First-principles data

Sr2GeO4 (space group No. 14), interstitial H / HSE06 / transition level above valence band (+1/-1): 4.06 eV / transition level below conduction band (+1/-1): 1.46 eV
cubic MgO2, F substituting for O / DD-RSH-CAM / transition level above valence band (0/-1): 4.61 eV / transition level below conduction band (0/-1): 4.67 eV
half-Heusler TiPtGe, N substituting for Ge / HSE06 / transition level above valence band (-2/-3): 1.04 eV / transition level below conduction band (-2/-3): 0.59 eV
Y2(CN2)3 (space group R-3c), Zr on Y's site / r2SCAN with HSE06 band edges / transition level above valence band (-2/-3): 5.03 eV / transition level below conduction band (-2/-3): 0.19 eV